First-principles data

| compound | space group | system | theory | remark | result |
|---|---|---|---|---|---|
| diamond cubic Si | Fd-3m | C on Si's site, in its lowest form at each charge | HSE06 | - | change in defect formation energy at -1.5% volumetric strain under hydrostatic deformation, charge state 0 -240 meV; change in defect formation energy at +1.5% volumetric strain under hydrostatic deformation, charge state 0 231 meV; ΔE$_{form}$ (-2% biaxial strain, (001) plane, q = 0) -409 meV; ΔE$_{form}$ (+2% biaxial strain, (001) plane, q = 0) 381 meV; formation energy change ΔE$_{form}$ of the defect in charge state 0 (uniaxial stress ∥ [110], -1% strain) -93 meV; formation energy change ΔE$_{form}$ of the defect in charge state 0 (uniaxial stress ∥ [110], +1% strain) 91 meV |
| amorphous indium gallium zinc oxide with an atomic ratio of In:Ga:Zn = 5:1:3 | - | O atom (bonded to 4 In at 2.06 to 2.23 Å), pristine, quenched model 3 | HSE06 on r²SCAN geometries | such values missed their lab check; a learned potential made the glass | ¹⁷O QCC (C_Q) 1.88 MHz |
| layer of H adatoms on the (110) surface of RuAl with mixed Al-Ru termination | - | 1.01 nm² of surface per periodic cell | rev-vdW-DF2 | - | work function at an adsorbate density of 15.8 nm⁻² 5.11 eV; average QTAIM (Bader) charge per adsorbate at 15.8 nm⁻² -0.36 e; work function at an adsorbate density of 17.8 nm⁻² 5.12 eV; average QTAIM (Bader) charge per adsorbate at 17.8 nm⁻² -0.28 e; work function at an adsorbate density of 21.7 nm⁻² 4.97 eV; average QTAIM (Bader) charge per adsorbate at 21.7 nm⁻² -0.21 e |
| cubic boron nitride | - | C$_{\mathrm{B}}$ defect, q = +1, defect density 1×10²⁰ cm⁻³, without phonon-carrier scattering | r²SCAN + T-matrix and Boltzmann transport | this method missed its lab check on dopants that give free carriers; the defect's scattering is probably a little low | lattice thermal conductivity (T = 300 K, boundary mean free path Λ$_b$ = 20 nm) 66.0 W m⁻¹ K⁻¹; lattice thermal conductivity (T = 300 K, boundary mean free path Λ$_b$ = 100 nm) 206 W m⁻¹ K⁻¹; lattice thermal conductivity (T = 300 K, boundary mean free path Λ$_b$ = 1000 nm) 499 W m⁻¹ K⁻¹ |
| 3C-silicon carbide | - | Cu$_{\mathrm{i}}$ defect, charge state +1, free-carrier scattering neglected | PBEsol (partly with r²SCAN force constants) + T-matrix and Boltzmann transport | the same calculation in r2SCAN missed its lab check on dopants that give free carriers; the defect's scattering is probably a little low; may not be converged in the phonon mesh | lattice heat conductivity for 1 × 10¹⁷ defects per cubic centimetre at 300 K 479 W m⁻¹ K⁻¹; 300 K lattice thermal conductivity at a defect density of 1E18 cm-3 456 W m⁻¹ K⁻¹; phononic thermal conductivity at 300 K with 1 × 10¹⁹ defects per cubic centimetre 367 W m⁻¹ K⁻¹; κ$_{latt}$(300 K) at a defect concentration of 1×10²⁰ cm⁻³ 204 W m⁻¹ K⁻¹ |
| cristobalite-like germanium diselenide | I-42d, tetragonal | W$_{\mathrm{Ge}}$ defect | r²SCAN+rVV10 with HSE06 band edges | spin-orbit coupling matters here, and is left out; less sure for a partly filled d or f shell | (0/+1) CTL above the VBM 1.00 eV; (0/+1) CTL below the CBM 1.38 eV; (−2/0) CTL above the VBM 1.74 eV; (−2/0) CTL below the CBM 0.64 eV |
| SiMe4 adsorbed on bare NiSi(010), in the setting Pnma, whose b is the shortest axis | - | coverage 0.89 per nm², intact | r²SCAN+rVV10 | the thin slab distorts; the surface is metastable, as it has a lower form | surface deformation energy 0.04 eV; adsorbate deformation energy 0.02 eV; adsorbate-surface interaction energy relative to the deformed fragments -0.58 eV; nonlocal vdW term of the adsorption energy -0.36 eV |
| the gas-phase dissociation CuO → Cu + O | - | - | B2GP-PLYP-D3(BJ)//ωB97X-D3(BJ) | not checked against measurements | bond dissociation energy at 0 K 2.68 eV |
| SiI_ads + H_ads → HI_ads + Si_ads on silicon-terminated IrSi(011) (lattice constants b < a < c) | - | - | optB88-vdW//rev-vdW-DF2 | not checked against measurements; an adsorbate has partly split | reaction energy with each species adsorbed separately 1.19 eV |
| InGaZnO$_4$ in a low-density amorphous state at 5.24 g/cm³ | - | Zn atom (with a share of the trapped electrons; neighbours O at 2.00, 2.07 and 2.14 Å; nearest metal Ga at 2.55 Å; 1.75 Å from the defect) at an O vacancy (charge 0; the missing O was bonded to 1 Ga and 2 Zn; nearest metals Ga at 1.6 Å, Zn at 1.7 Å, Zn at 2.1 Å, Zn at 2.9 Å and Ga at 3.0 Å) | HSE06 on r²SCAN geometries | such values missed their lab check; a learned potential made the glass; includes a lasting rearrangement of the glass | ⁶⁷Zn NMR quadrupolar coupling parameter C_Q 21.0 MHz; electric-field-gradient (EFG) asymmetry η 0.76 |
| Ag$_4$Lu | I4/m, tetragonal | at the r2SCAN equilibrium geometry | r²SCAN with spin–orbit coupling | - | average carrier speed at the Fermi level 8.04 ×10⁵ m/s |
| single copper adatom on W(110) whose surface layer is a quarter Pd | - | - | RPBE | the same calculation in r2SCAN+rVV10 missed its lab check on metal adatoms; the added element's arrangement is assumed | adatom adsorption energy, E$_{ads}$ = E(slab+atom) − E(slab) − E(atom) -3.054 eV |
| bare Mo(110) | - | reaction [C4H9S]* + GaMe3 → Me* + [C4H9S]GaMe2 (GaMe3 = trimethylgallium) at a full inhibitor layer of butanethiol (bound by BuSH → C4H9S* + ½ H2; 5.9 per nm²), 1.54 nm² cell | optB88-vdW//r²SCAN+rVV10 | not checked against measurements; a higher saddle may lie on the way; from a constrained structure, not a true saddle | transition-state energy referenced to the reactants at infinite separation 2.40 eV; ΔE‡ (from the adsorbed state) 2.91 eV |
| encounter complex for gas-phase conversion of MoOF$_4$ and Al(CH$_3$)$_2$Cl into MoOClF$_3$ and Al(CH$_3$)$_2$F by ligand exchange | - | singlet state | ωB97X-V | - | d(Mo–C) of the additional bond between the reactants 2.59 Å; MBO(Mo–C) for the additional bond between reactants 1 and 2 0.45; q$_{Hirshfeld}$ (first reactant fragment) 0.13 e |
| pentamolybdenum trisilicide (Mo$_5$Si$_3$) | I4/mcm, tetragonal | C$_{\mathrm{Si}}$ defect, Si on Wyckoff site 8h | r²SCAN + defect scattering theory | not checked against measurements | orientationally averaged specific residual resistivity (dilute limit) 34.3 μΩ cm per at.%; a-axis residual resistivity per atomic percent in the dilute limit 32.3 μΩ cm per at.%; residual resistivity increase per at.% of defects along [001], dilute limit 38.2 μΩ cm per at.% |
| the gas-phase reaction Ge(iPrCp)2 → Ge(iPrCp) + iPrCp | - | - | a collision-limit estimate on PBE0-D3(BJ) | not checked against measurements | log10 of the upper-bound first-order rate constant (s⁻¹) in the high-pressure limit at 200 °C -7.7; log10 of the upper-bound first-order rate constant (s⁻¹) in the high-pressure limit at 300 °C -2.6; log10 of the upper-bound first-order rate constant (s⁻¹) in the high-pressure limit at 400 °C 1.0 |